crystal & space group & case & functional & remark & result \\
\hline
silver scandium aluminum selenide AgSc$_{4}$AlSe$_{8}$ & P-42m & - & PBEsol & - & calculated band gap 1.61 eV \\
SrAu2Al3 & P6/mmm & - & PBEsol+D3(BJ) & - & density of states within about 0.4 eV of the Fermi level 0.348 states/eV per atom \\
TaPd$_{2}$Ga intermetallic & P4/mmm & - & MACE-MPA-0 (machine-learned potential) & - & volume 15.6 Å³/atom \\
yttrium scandium aluminum nitride YSc$_{4}$AlN$_{6}$ & P-3m1 & - & PET-OMAD-S (machine-learned potential) & - & bulk modulus 197 GPa \\
Na$_{2}$LiInBr$_{2}$Cl$_{4}$ & P1 & under uniaxial strain of +0.8% in the [100] direction & PBEsol & without LO-TO splitting & highest zone-center phonon frequency 272 cm-1 \\
NaIn$_{3}$P$_{2}$Te$_{2}$ & P-4m2 & - & PET-OMAD-S (machine-learned potential) & - & volume 31.0 Å³/atom \\
magnesium beryllium tin arsenide MgBeSn$_{2}$As$_{4}$ & I-4 & - & HSE06 & - & calculated smallest direct gap 1.246 eV; hole mass (harmonic mean over directions) 0.190 m_e \\
scandium niobium silicide Sc$_{2}$NbSi$_{2}$ & P4/mbm & - & PBEsol & - & elastic constant C33 157.0 GPa; elastic constant C44 99.90 GPa; Poisson's ratio (Hill average) 0.211; longitudinal speed of sound in a polycrystal 7.274 km/s; transverse speed of sound in a polycrystal 4.400 km/s; elastic Debye temperature 558.6 K \\
Ba2SrTeS2 & Cm & - & LDA & - & hole mass (harmonic mean over directions) 0.454 m_e \\
TiCuAl intermetallic & Imma & - & HSE06 & - & lowest optical phonon at the zone centre (negative if imaginary) 118.7 cm⁻¹ \\
Cu2AgB & R3m & - & HISS & doubtful: the k-mesh, or the interpolation on it, may be too coarse & density of states within about 0.2 eV of the Fermi level 0.274 states/eV per atom; mean Fermi velocity 5.432 10⁵ m/s \\
rubidium silver rhodium fluoride RbAg$_{2}$RhF$_{6}$ & R-3 & - & r2SCAN & - & lattice constant a 6.276 Å; lattice constant c 14.52 Å; density 5.213 g/cm³; mean distance to the nearest neighbour 2.133 Å; shortest distance from Ag to its first shell of neighbours 2.337 Å; longest distance from Ag to its first shell of neighbours 2.337 Å \\
Co2Fe & C2/c & +2.4% uniaxial strain along [010], other dimensions held & vdW-DF2 & - & density of states within about 0.2 eV of the Fermi level 0.980 states/eV per atom; spin polarisation near the Fermi level -66.84 %; largest spin moment on one atom 2.594 μB \\
NaSrP & F-43m & - & PBEsol & without LO-TO splitting & highest zone-center phonon frequency 210 cm-1 \\
MoPt2-type WPt$_{2}$ & - & ε$_{biax}$ = +3% in the (001) plane, all other strains zero & EAM (force field) & - & energy relative to the unstrained cell 33.51 meV/atom; mean in-plane stress, positive in tension 10.26 GPa \\
RhAu intermetallic & I4$_{1}$/amd & using the RhPt cell parameters & HSE06 & - & lowest optical phonon at the zone centre (negative if imaginary) 154.7 cm⁻¹ \\